Simulation summary

| crystal | space group | case | functional | remark | result |
|---|---|---|---|---|---|
| Sn2GeSe6 | P-31m | +1.2% biaxial strain in the (0001) plane | MACE-MPA-0+D3(BJ) (machine-learned potential) | - | strain energy 2.415 meV per atom; mean in-plane stress (negative in compression) 1.292 GPa |
| ordered Sr<sub>0.5</sub>Ca<sub>0.5</sub>TaO<sub>3</sub> | I-42m | +1.5% (110) biaxial strain | MACE-MPA-0 (machine-learned potential) | - | strain energy 6.875 meV per atom; mean in-plane stress (negative in compression) 5.490 GPa |
| NbSi<sub>2</sub>C<sub>3</sub> | P3m1 | -2.4% (11-20) biaxial strain | PET-OMat-S (machine-learned potential) | - | strain energy 18.42 meV per atom; mean in-plane stress (negative in compression) -10.56 GPa |
| wurtzite ZnS | P63mc | +0.5% uniaxial strain along [0001] | PBEsol | - | strain energy 0.091 meV per atom; tension-positive uniaxial stress 0.613 GPa |
| SiO<sub>2</sub> | P1 | -2.4% (001) biaxial strain | Vashishta (force field) | - | strain energy 3.191 meV per atom; mean in-plane stress (negative in compression) -1.282 GPa |
| NiPt<sub>2</sub>Fe | Cmmm | -1% (001) biaxial strain | EAM (force field) | - | strain energy 2.115 meV per atom; mean in-plane stress (negative in compression) -2.639 GPa |
| ordered AlP<sub>0.25</sub>As<sub>0.5</sub>Sb<sub>0.25</sub> | Pmm2 | +1.6% [100] uniaxial strain | rSCAN | - | strain energy 2.065 meV per atom; tension-positive uniaxial stress 1.745 GPa |
| chalcopyrite TlCuSe<sub>2</sub> | - | +1.5% (001) biaxial strain, out-of-plane dimension fixed | PBEsol | - | strain energy 3.834 meV per atom; mean in-plane stress (negative in compression) 1.690 GPa |
| ordered Ba<sub>0.5</sub>Sr<sub>0.5</sub>TiO<sub>3</sub> | Fm-3m | +1.5% (001) biaxial strain, out-of-plane dimension fixed | r²SCAN | - | strain energy 6.771 meV per atom; mean in-plane stress (negative in compression) 6.057 GPa |
| altaite (PbTe) | - | +2% (001) biaxial strain | GFN1-xTB (tight binding) | - | strain energy 21.71 meV per atom; mean in-plane stress (negative in compression) 5.441 GPa |
| MoTiN<sub>2</sub> | Cc | -1.5% (100) biaxial strain | PET-OMat-S (machine-learned potential) | - | strain energy 7.788 meV per atom; mean in-plane stress (negative in compression) -8.574 GPa |
| hcp Mg | P6<sub>3</sub>/mmc | +3% (10-10) biaxial strain | PBE | doubtful | strain energy 8.746 meV per atom |
| YScAlN3 | P3m1 | +1.5% biaxial strain in the (0001) plane | PBEsol | - | strain energy 6.831 meV per atom; mean in-plane stress (negative in compression) 6.501 GPa |
| GeFe2O4 | Fd-3m | -1.2% biaxial strain in the (110) plane | MACE-MPA-0 (machine-learned potential) | - | strain energy 2.121 meV per atom; mean in-plane stress (negative in compression) -2.510 GPa |
| ordered Mg<sub>0.5</sub>Zn<sub>0.5</sub>O | P3m1 | -1.5% (0001) biaxial strain | PET-OMAD-S (machine-learned potential) | - | strain energy 3.500 meV per atom; mean in-plane stress (negative in compression) -3.282 GPa |
| ordered In<sub>0.75</sub>Ga<sub>0.25</sub>P<sub>0.75</sub>As<sub>0.25</sub> | Pmm2 | +1.2% (001) biaxial strain | PBEsol | - | strain energy 1.869 meV per atom; mean in-plane stress (negative in compression) 1.085 GPa |
| CuPt-ordered GaP<sub>0.5</sub>As<sub>0.5</sub> | R3m | +0.75% (11-20) biaxial strain | PBEsol | - | strain energy 1.242 meV per atom; mean in-plane stress (negative in compression) 1.233 GPa |
| MgCdZn2O4 | Amm2 | -1% uniaxial strain along [100] | PBE | - | strain energy 0.479 meV per atom; tension-positive uniaxial stress -1.060 GPa |
| NiCoTi<sub>2</sub>Ge<sub>2</sub> | Pmn2<sub>1</sub> | +1.2% (001) biaxial strain | PET-OMat-S (machine-learned potential) | - | strain energy 2.679 meV per atom; mean in-plane stress (negative in compression) 2.551 GPa |
| AlRbO<sub>2</sub> | Fd-3m | +1.6% (001) biaxial strain | PET-OMAD-S (machine-learned potential) | - | strain energy 2.051 meV per atom; mean in-plane stress (negative in compression) 1.248 GPa |
| θ-Al<sub>2</sub>O<sub>3</sub> | C2/m | +3% (001) biaxial strain, out-of-plane dimension fixed | rigid-ion Morse (force field) | - | strain energy 22.83 meV per atom; mean in-plane stress (negative in compression) 13.00 GPa |
| MgZn7S6Se2 | P3m1 | +3% biaxial strain in the (0001) plane | PET-OMat-S (machine-learned potential) | - | strain energy 14.72 meV per atom; mean in-plane stress (negative in compression) 3.523 GPa |
| PdPt | I4<sub>1</sub>/amd | +2.4% shear, axes [001] and [110] | EAM (force field) | - | strain energy 2.348 meV per atom; shearing stress (τ) 2.117 GPa |
| ordered In<sub>0.75</sub>Ga<sub>0.125</sub>Al<sub>0.125</sub>N | P3m1 | -4.5% [0001] uniaxial strain | PET-OMat-S (machine-learned potential) | - | strain energy 18.41 meV per atom; tension-positive uniaxial stress -8.476 GPa |